* trigonal AsBaO₆Sb (P312), (11-20)-oriented surface, film 5.1 angstroms in thickness: LDA (remark: doubtful: it includes the strain energy of another functional's geometry) surface energy 1.03 J/m^2
* Ag5F6 (C2/m), neutral Ag vacancy (site 2 of 3), 33-atom cell, Ag-rich: LDA (remark: doubtful: it includes the strain energy of another functional's geometry) energy of formation 0.43 eV
* hexagonal InPd₃ (P6₃/mmc), (0001)-oriented surface, film 15.9 angstroms in thickness: MS-PBEl (remark: doubtful) mean density of states in a window of roughly ±0.2 eV centred on EF 0.841 states/eV per atom
* hexagonal Al₂Ti (P6₃/mmc), (10-10)-oriented surface, film 8.8 angstroms in thickness: r2SCAN work function φ 4.09 eV